Computed values

hexagonal TiIrPt (P6_3/mmc) by DFT-LDA (remark: doubtful: it includes the strain energy of another functional's geometry) → formation energy from the elements -0.78 eV per atom
monoclinic SbAlTe3 (P2_1/m) by r²SCAN → formation energy from the elements -0.24 eV per atom
Ba2Sr2Au4AsP3 (C2) by GGA-PBEsol (remark: doubtful: it relaxed to a cell whose proportions differ from the given one's by over 8%) → formation energy from the elements -0.85 eV per atom
triclinic Ag3AuO6 (P1) by DFT-LDA (remark: doubtful: it includes the strain energy of another functional's geometry) → formation energy from the elements -0.23 eV per atom